Simulation summary

According to DFT (PBEsol), orthorhombic TiNbMo2 (Imm2) (under uniaxial strain of -1.6% in the [100] direction) has a calculated bandgap of 0.00 eV.
According to rev-vdW-DF2, trigonal Mo4SeTe7 (P3m1) (under uniaxial strain of -0.5% in the [1-100] direction) has a volume per atom of 24.9 Å³ per atom.
At the PET-OMAD-S (machine-learned potential) level, Li5In4 (P-3m1) (+0.8% uniaxial strain along [11-20]) shows an E_strain of 0.147 meV atom⁻¹ and a tension-positive uniaxial stress of 0.319 GPa.
According to SevenNet-0 (machine-learned potential), ZrSi3C4 (P3m1) has a lowest q = 0 optical phonon frequency ν_opt (minus sign if imaginary) of 81.92 cm⁻¹.